monoclinic SnGe3S2TeSe [Cm, No. 8]; DFT-LDA (remark: doubtful: it includes the strain energy of another functional's geometry); enthalpy of mixing ΔH_mix from the R3m end members SnGe3S2Se2 and SnGe3S2Te2: 6.990 meV/atom